Calculated properties

Within PET-OMat-S (machine-learned potential), Fe2Mn7O6 (space group C2/m) (remark: doubtful: it relaxed to a cell whose proportions differ from the given one's by over 8%) is found to have a lowest optical phonon at the zone centre (negative if imaginary) of -51.91 cm⁻¹.
Ni5Os4 (space group I4/mmm) was studied in GGA-PBEsol, where its lowest optical phonon at the zone centre (negative if imaginary) equals 113.6 cm⁻¹.
Mo6Ti (space group Fmmm) was studied in GGA-PBEsol, where its lowest optical phonon at the zone centre (negative if imaginary) equals 63.05 cm⁻¹.
ZnAuAgSiTe4 (space group I-4) was studied in GGA-PBEsol, where its lowest optical phonon at the zone centre (negative if imaginary) equals 27.81 cm⁻¹.
Within DFT-LDA, antifluorite Mg2Ge (space group Fm-3m) is found to have a lowest optical phonon at the zone centre (negative if imaginary) of 222.4 cm⁻¹.
Within PET-OMAD-S (machine-learned potential), Mg4PbS3Se2 (space group I4mm) is found to have a lowest optical phonon at the zone centre (negative if imaginary) of 22.21 cm⁻¹.
GaCrMgO4 (space group Imma) was studied in MACE-MPA-0 (machine-learned potential) (remark: not the ground state), where its lowest optical phonon at the zone centre (negative if imaginary) equals 186.2 cm⁻¹.
PuAl2 (space group Fd-3m) was studied in MACE-MPA-0 (machine-learned potential) (remark: not the ground state), where its lowest optical phonon at the zone centre (negative if imaginary) equals 61.81 cm⁻¹.
MgCu2GeSe4 (space group I-4) was studied in PET-OMAD-S (machine-learned potential), where its lowest optical phonon at the zone centre (negative if imaginary) equals 59.60 cm⁻¹.
Within HSE, MoRu3N2 (space group P3m1) is found to have a lowest optical phonon at the zone centre (negative if imaginary) of -95.34 cm⁻¹.
Within MACE-MPA-0+D3(BJ) (machine-learned potential), C4H6N4O4 (space group R-3) (at 2 GPa) is found to have a lowest optical phonon at the zone centre (negative if imaginary) of 43.65 cm⁻¹.
MgCa2S3 (space group P-3m1) was studied in MACE-MPA-0 (machine-learned potential), where its lowest optical phonon at the zone centre (negative if imaginary) equals 119.2 cm⁻¹.